According to r2SCAN+rVV10 with HSE06 band edges, a Cu monovacancy in copper(I) tetrathiomolybdate (P4̄2m, No. 111) (remark: further charges may be stable) has a number of unpaired electrons (q = 0) of 1 and a number of unpaired electrons (q = -1) of 0.00. At the r2SCAN+rVV10 with HSE06 band edges level, Te on I's site in Re6Se7I4 (R3c) (site 6a at 0 0 0.14) (remark: further charges may be stable) shows a number of unpaired electrons (q = 0) of 1 and a number of unpaired electrons (q = -1) of 0.00. According to r2SCAN with HSE06 band edges, N incorporated on the O sublattice in monoclinic Ba₂BiSbO₆ (site 8j at 0.03 0.27 0.3) has a number of unpaired electrons (q = +1) of 0.00, a number of unpaired electrons (q = 0) of 1 and a number of unpaired electrons (q = -1) of 0.00. According to r2SCAN+rVV10 with HSE06 band edges, a Sb-on-Ga antisite defect in GaAlSb₂ (P4̄m2, No. 115) has a number of unpaired electrons (q = +2) of 0.00, a number of unpaired electrons (q = +1) of 1 and a number of unpaired electrons (q = 0) of 0.00. At the r2SCAN with HSE06 band edges level, Mo incorporated on the Si sublattice in 4H-carborundum (P6₃mc, No. 186) (site 2a at 0 0 0) shows a number of unpaired electrons (q = +2) of 0.00, a number of unpaired electrons (q = +1) of 1 and a number of unpaired electrons (q = 0) of 2. According to r2SCAN with HSE06 band edges, a Rh monovacancy in HgRh₂Se₄ (Fd3̄m, No. 227) has a number of unpaired electrons (q = +1) of 0.00, a number of unpaired electrons (q = -1) of 0.00, a number of unpaired electrons (q = -2) of 1 and a number of unpaired electrons (q = -3) of 0.00. According to r2SCAN with HSE06 band edges, the H interstitial in indium trifluoride (R3̄c, No. 167) has a number of unpaired electrons (q = +1) of 0.00, a number of unpaired electrons (q = 0) of 1 and a number of unpaired electrons (q = -1) of 0.00. According to r2SCAN+rVV10 with HSE06 band edges, F on O's site in Pd(IO3)2 (Pbca) (site 8c at 0.24 0.72 0.29) has a number of unpaired electrons (q = +1) of 0.00, a number of unpaired electrons (q = 0) of 1 and a number of unpaired electrons (q = -1) of 0.00. At the r2SCAN with HSE06 band edges level, Si incorporated on the vanadium sublattice in Ag₂VO₂(AsO₄) (P1̄, No. 2) shows a number of unpaired electrons (q = +1) of 0.00, a number of unpaired electrons (q = 0) of 1 and a number of unpaired electrons (q = -1) of 0.00. At the r2SCAN+rVV10 with HSE06 band edges level, Mn incorporated on the Al sublattice in wurtzite aluminium antimonide (P6₃mc, No. 186) (remark: further charges may be stable) shows a number of unpaired electrons (q = 0) of 4 and a number of unpaired electrons (q = -1) of 5. According to r2SCAN with HSE06 band edges, N incorporated on the O sublattice in MgPt₃O₆ (Cmmm, No. 65) (site 8p at 0.21 0.37 0) has a number of unpaired electrons (q = 0) of 1 and a number of unpaired electrons (q = -1) of 0.00. At the r2SCAN with HSE06 band edges level, Be incorporated on the B sublattice in CaGaO(BO₃) (Ccc2, No. 37) shows a number of unpaired electrons (q = +2) of 1, a number of unpaired electrons (q = +1) of 0.00, a number of unpaired electrons (q = 0) of 1 and a number of unpaired electrons (q = -1) of 0.00.